O dangling bond (backed by two Hf) with F in place of the O near the interface of amorphous HfO2 on monolayer WSe2, 1.5 Å into the amorphous HfO2 from interface 1 by HISS (remark: one site in one model; not checked against measurements) -> passivation reaction energy (negative if exothermic) exchanging atoms with F2 molecules and O2 molecules (Fermi level at mid-gap of monolayer WSe2) -1.59 eV
Ga₂O₃ in the amorphous phase, Ga atom (neighbours O at 1.90, 1.92, 1.95 and 2.02 Å; nearest metal Ga at 2.69 Å; 1.82 Å from the defect) with the most spin in its sphere at an O vacancy holding one H (charge 0; as H on metal; the missing O was bonded to 3 Ga; nearest metals Ga at 1.8 Å, Ga at 2.0 Å, Ga at 2.1 Å, Ga at 3.2 Å and Ga at 3.4 Å) by LAK on r²SCAN geometries (remark: not checked against measurements; a learned potential made the glass; the isotropic part lacks core polarization; this form is never the stable one in HSE06) -> Fermi contact term of the ⁶⁹Ga nucleus 2084 MHz, principal hyperfine parameter Aii(⁶⁹Ga), smallest by absolute value 2014 MHz, principal value of A(⁶⁹Ga) with the second-largest magnitude 2017 MHz, ⁶⁹Ga hyperfine tensor eigenvalue of greatest magnitude 2222 MHz
amorphous SiO2 with 4.1 OH per nm², reaction O-H* + HfCp(NMe2)3 → O-Hf(C5H5)(NMe2)2* + HNMe2 (HfCp(NMe2)3 = (cyclopentadienyl)tris(dimethylamido)hafnium) at a full inhibitor layer of (dimethylamino)trimethylsilane (bound by SiMe3(NMe2) + H* → SiC3H9* + C2H7N; 2.8 per nm²), 1.45 nm² cell, gas at 10 Pa by transition-state theory on ωB97M-V//r²SCAN+rVV10 (remark: not checked against measurements; from a constrained structure, not a true saddle; one patch of a glass that a learned potential made; the slab has a lower form; with estimated vibrations) -> Ea(from adsorbed state, 250 °C) in the Arrhenius rate law 1.96 eV, log10(k/s⁻¹) from the adsorbed state at 250 °C -8.7, log10 γ (γ = reaction probability per collision) at 250 °C -21.5
wurtzite Al₀.₇₅Sc₀.₂₅N carrying Zn on the cation sublattice at 2.08% site occupancy and O on the anion sublattice at 2.08% site occupancy, stress-free, one quasi-random Al35Sc12ZnN47O cell by hybrid DFT (HSE06) (remark: this method missed its lab check) -> calculated band gap Eg (counting any defect levels) 4.72 eV
CoCp2 adsorbed on bare W(110), coverage 0.88 per nm², intact by vdW-DF2 (remark: partly dissociated, with a bond stretched by over 18%) -> shortest bond from adsorbate Co to surface W 2.43 Å
adsorbed Al(CH₃)I₂ on the Al-terminated γ-TiAl(110) surface by RPBE//rev-vdW-DF2 (remark: the same calculation in rev-vdW-DF2 missed its lab check on binding energies; some starts fell apart, so it may be short-lived) -> adsorption free energy in the harmonic approximation at 200 °C and 10 Pa 0.36 eV, adsorption free energy in the harmonic approximation at 300 °C and 10 Pa 0.64 eV, adsorption free energy in the harmonic approximation at 400 °C and 10 Pa 0.91 eV
bare TiN(100) slab, MoF6 adsorbed on a full inhibitor layer of butanal (bound by butanal → C4H7O* + ½ H2; 5.6 per nm²), less one molecule per cell,, 1.78 nm² cell, gas at 10 Pa by transition-state theory on r²SCAN+rVV10 (remark: not checked against measurements; with estimated vibrations) -> log10 θeq of the intact molecule at 400 °C, neglecting reactions 0.0
Ga-Zn-O in the amorphous phase (Ga:Zn at. ratio 1:1), Ga atom (bonded to 4 O at 1.86 to 1.87 Å), defect-free, quenched sample 2 by DFT (r2SCAN) (remark: such values missed their lab check; a learned potential made the glass) -> quadrupole interaction constant C_Q of the ⁷¹Ga nucleus -7.9 MHz, EFG asymmetry parameter η 0.76
S vacancy in free-standing puckered monolayer SnS by r²SCAN+rVV10 (remark: not checked against measurements) -> E_f (q = 0) vs. α-S 2.28 eV, zero-charge formation energy in Sn-rich growth conditions 1.51 eV, zero-charge formation energy in S-rich growth conditions 2.28 eV
amorphous In-Ga-Zn oxide (In:Ga:Zn = 4:1:1), In atom (neighbours O at 2.05, 2.14, 2.15, 2.17 and 2.19 Å; nearest metal In at 3.25 Å; 5.21 Å from the defect) at an O vacancy holding one H (charge 0; as H on metal; the missing O was bonded to 3 In and 1 Ga; nearest metals In at 2.1 Å, In at 2.4 Å, Ga at 2.6 Å, In at 3.0 Å and In at 3.0 Å) by LAK on r²SCAN geometries (remark: not checked against measurements; a learned potential made the glass; the isotropic part lacks core polarization; this form is never the stable one in HSE06) -> isotropic hyperfine interaction with the indium-115 nucleus 55.9 MHz, ¹¹⁵In HFCC (smallest-magnitude principal component) 52.9 MHz, principal hyperfine parameter Aii of ¹¹⁵In (second largest in magnitude) 53.0 MHz, principal ¹¹⁵In hyperfine coupling constant of greatest magnitude 61.7 MHz
rhombohedral La₂CCl [R3̄m, #166], r2SCAN structure by r²SCAN + SOC + Boltzmann transport with a constant mean free path (remark: the same calculation in r2SCAN missed its lab check; so anisotropic that a polycrystal's value can lie far from the mean) -> apparent Hall density at T = 295 K based on the magnitude of the average RH 1.75 ×10²² cm⁻³, ratio of Hall mobility to mean free path (in nm) at 295 K 1.65 cm²/Vs
cubic indium(III) phosphide [F4̄3m, #216], tin–vacancy pair moving on the indium sublattice, path: the lowest for long-range travel, charge -2 by DFT (PBEsol) -> Em 1.78 eV